Calculated properties

Calculations on ZnPb₃STe₃ (space group R3m) with PET-OMAD-S (machine-learned potential) yield a second-order elastic constant C11 of 31.44 GPa, a second-order elastic constant C12 of 23.35 GPa, a second-order elastic constant C13 of 20.95 GPa, a second-order elastic constant C33 of 57.41 GPa and a second-order elastic constant C44 of -3.08 GPa.